Computed values

Task: estimate the harmonic transition-state theory on RPBE//rev-vdW-DF2 result for the elementary step *Zn(C2H5) + *H → *Zn + *C2H6 over Ni(111).
Answer: log10 of the forward rate constant in s⁻¹ (200 °C, per site at unit coverages) -3.7, log10 of the forward rate constant in s⁻¹ (300 °C, per site at unit coverages) -0.8, log10 of the forward rate constant in s⁻¹ (400 °C, per site at unit coverages) 1.3 and log10 of the backward rate constant in s⁻¹ (300 °C, per site at unit coverages) -1.0

Task: estimate the r2SCAN+rVV10 result for a free-standing (100) slab of nonpolar orthorhombic (Pbcn) Hf0.5Zr0.5O2 with 6 cation layers (layered order with alternate Hf and Zr planes, 4.9 × 5.7 × 5.2 Å reference cell for indices, -1.5% biaxial lattice strain, no surface passivation) (remark: the same calculation in HSE06 missed its lab check; it may have no barrier to the lower form; only metastable; the k-mesh can miss a band edge).
Answer: ionisation energy (from the bulk band edge, face with the higher vacuum level) 8.34 eV and ionisation energy (from the bulk band edge, face with the lower vacuum level) 7.90 eV

Task: estimate the ωB97M-V//ωB97X-D3(BJ) result for the gas-phase dissociative electron attachment e⁻ + MoOFCl → MoOF + Cl⁻ (remark: not checked against measurements).
Answer: thermochemical threshold energy at 0 K 0.78 eV

Q: What does DFT (r2SCAN) give for Ti-doped Al Σ5 (310)[001] symmetric tilt grain boundary (fcc) (one impurity atom per 1.01 nm²) (remark: this method missed its lab check; may depend on the cell's size)?
A: The segregation energy from a substitutional site in bulk Al (negative if bound) (most stable site) is 0.02 eV.